Computed values

Within r2SCAN with semicore states, an In atom (bonded to 5 O at 2.01 to 2.21 Å) in amorphous InGaZnO4 of low density (5.53 g/cm³) (defect-free, quenched sample 7) (remark: such values missed their lab check, which had only other elements; a learned potential made the glass) is found to have a ¹¹⁵In C_Q of 99 MHz.